Simulation summary

formula & space group & theory & magnetic moment per atom [Bohr magnetons per atom] \\
\hline
Sr7CaCoFe7O24 & R3m, No. 160 & r²SCAN+U & 0.72 \\
Ac2MnSbS6 & P21/c & r2SCAN & 0.40 \\
intermetallic Ti2MnNi2Al5 & P4/mbm, No. 127 & r2SCAN & 0.00 \\
Fe3V2Sb(PO4)6 & R3, No. 146 & r²SCAN+U & 0.14 \\